c-Si, point defect Zr_i, charge 0, spin 1, about C3v symmetry, nucleus: Si with 4 Si at 2.31 to 2.49 Å and 1 Zr at 2.48 Å, 2.48 Å from the atom with the most spin / r2SCAN on HSE06 geometries (remark: the ground state is unsure; not fully relaxed) / net spin within the atom's Voronoi cell 0.035 electrons